Calculations on LiMn2Pt2Ga (space group Pmmm) with DFT-r2SCAN yield a largest atom-resolved magnetic moment of 3.86 μ_B, a saturation magnetization of 0.00 T, a modulus of the electron spin polarization P(E_F) of 0.00 % and a FM stabilisation energy against the most favourable competing order of -24 meV per magnetic atom.
With r²SCAN+U, we obtain for Cu7PdO6 (space group C2/m) a largest atom-resolved magnetic moment of 0.65 μ_B, a saturation magnetization of 0.00 T and a FM stabilisation energy against the most favourable competing order of -19.5 meV per magnetic atom.